Calculated properties

We ran r²SCAN+rVV10 on VI2Br (C2/m) and found that its density is 4.84 g/cm³, its ΔE vs. competing phases is 9 meV per atom and its cohesive energy of the solid is 3.18 eV/atom.
We ran r²SCAN on Sn3Pd7Mn2 (P-3m1) and found that its cell volume per atom is 16.3 Å³ per atom.
We ran r²SCAN on La2Si3O9 (P6_3/m) and found that its enthalpy of formation is -3.35 eV/atom.
When GdNa3Br6(001) (P2_1/c) is calculated with r²SCAN+rVV10, the ionisation energy is 7.01 eV.
When Cu3TaSe3S (R3m) is calculated with r²SCAN, the enthalpy of formation is -0.64 eV/atom.
When alpha-Zn2BaAs2 (Pnma) is calculated with derived from HSE06, and from the study of doping limits (r²SCAN, against HSE06's band edges), the width of the Fermi-level window between the doping limits is 1.67 eV.
We ran r²SCAN on Al2SiS(101) (I-42d) and found that its surface energy is 0.92 J m-2.
When Ge3Te4 (R-3m) is calculated with rev-vdW-DF2, the density is 6.24 g/cm³, the ΔE vs. competing phases is 36 meV per atom and the DOS at the Fermi level is 0.62 per eV per atom.
When Zr2Sr3O7 (I4/mmm) is calculated with HSE, the smallest vertical energy difference, up to 5 eV, between the electron band and the next band near the conduction band edge in HSE06 is 0.17 eV.
We ran r²SCAN on InMg (Pm) (no spin) and found that its density is 5.07 g/cm³, its cohesive energy of the solid is 2.18 eV/atom and its DOS at the Fermi level is 0.373 per eV per atom.
When NbBaO2N(112) (P4/mmm) is calculated with r²SCAN+rVV10, the surface energy is 1.26 J m-2.
When the (110) surface of Ca2Al2O5 (Ima2) is calculated with G0W0 from r²SCAN, with the vacuum from r²SCAN (remark: about 2.1 eV more on a face of like energy), the EA (G0W0, most stable surface) is -0.64 eV and the ionisation potential of the most stable crystal face from one-shot GW is 5.76 eV.